BaAg2As2 in I4/mmm, P = 4 GPa / DFT (r2SCAN) / DOS within ~0.2 eV of EF 0.337 states/eV per atom
MnGa4 in Im-3m / HISS (remark: not the ground state; doubtful) / average volume per atom 18.6 A^3/atom
C8H4N2S2 in P21/c, P = 2 GPa / rVV10 / min. optical phonon freq. at Γ (imag. as negative) 45.11 cm⁻¹
Cs2SCl4Br2 in I4/mmm / PET-OMat-S (machine-learned potential) / modulus of rigidity (Hill average) 6.57 GPa / E_VRH 16.45 GPa / second-order elastic constant C11 18.27 GPa / second-order elastic constant C12 7.70 GPa / second-order elastic constant C13 7.92 GPa / second-order elastic constant C33 16.06 GPa